DFT results

CaLa$_{5}$Sn$_{3}$ in No. 193, Mössbauer hyperfine parameters of 119Sn
functional: DFT-r2SCAN
Sn isomer shift relative to CaSnO$_{3}$ or SnO$_{2}$: 1.85 mm/s
quadrupolar splitting for Sn: 0.37 mm/s
principal component of the electric field gradient at the tin site: -4.48 ×10²¹ V/m²
η$_{Q}$(Sn): 0.12

C16H11BrO2 in P-1
functional: DFT-HSE06
theoretical direct band gap: 3.53 eV
theoretical E$_{g}$ (with SOC): 3.53 eV